Computed values

| crystal | symmetry | case | theory | remark | result | expt. |
|---|---|---|---|---|---|---|
| rhombohedral Al3Ga2PAs4 | R3m | (11-20) facet, film 6.0 angstroms in thickness | HISS | - | VBM depth below vacuum 6.0 eV | - |
| tetragonal Mo4W5Nb | P4/mmm | - | r2SCAN+SOC | - | atomic volume 16 Å³/atom | - |
| Mg3AuAg2 | P4/mmm | - | PBEsol | - | atomic volume 18 Å³/atom | - |
| cubic InAgAuCa | F-43m | (110) facet, film 7.3 angstroms in thickness | r2SCAN+rVV10 | doubtful: it includes the strain energy of another functional's geometry | surface energy per unit area 0.9 J/m² | - |
| orthorhombic Na2K3I5 | Immm | - | PBEsol | without LO-TO splitting | highest-frequency Γ mode without LO–TO splitting 144 1/cm | - |
| tetragonal CuPt3Sc2Si4 | P-4m2 | neutral Sc antisite on the Pt site (5-fold site), supercell size: 40 atoms, reference: pure elements | PBEsol | - | defect formation energy 2.9 eV | - |
| orthorhombic RbCsS2 | Imm2 | Se-on-S substitution, doped with 6.25% selenium | M08-SO | doubtful: the step to a band edge, which was taken from another method's bands, may not hold here | theoretical maximum bandgap in the neighbourhood of the Fermi energy 3.941 eV; theoretical highest occupied to lowest unoccupied eigenvalue gap 3.941 eV | - |
| rhombohedral GaMn4Ge3 | R3 | neutral Mn-site vacancy (next to 2 Ga, 5 Ge and 6 Mn), 32-atom host supercell | PBEsol | - | DOS near EF (about ±0.4 eV) 0.776 states/eV per atom; near-EF spin polarization -8.12 %; total spin moment per cell 23.14 μB; highest spin magnetic moment among all atomic sites 1.891 μB | - |
| tetragonal Cr6N2AsP | I-42m | - | HSE06 | doubtful | formation energy from the elements 0.0 eV per atom | - |
| wurtz-kesterite ZnLi2GeSe4 | - | S-on-Se substitution (site 3 of 4), substitution level 1/16 | LDA | - | theoretical maximum bandgap in the neighbourhood of the Fermi energy 1.851 eV; theoretical highest occupied to lowest unoccupied eigenvalue gap 1.851 eV | undoped ZnLi2GeSe4 (monoclinic, Pc): band gap = 1.86 eV |
| hexagonal elemental iron | P6/mmm | (11-20) facet, film 7.6 angstroms in thickness | PBEsol | doubtful | DOS near EF (about ±0.2 eV) 1.460 states/eV per atom; near-EF spin polarization -10.26 %; highest spin magnetic moment among all atomic sites 2.011 μB | - |
| trigonal Zn2Au2MgBa | P-3m1 | - | PBEsol | without LO-TO splitting | highest-frequency Γ mode without LO–TO splitting 218 1/cm | - |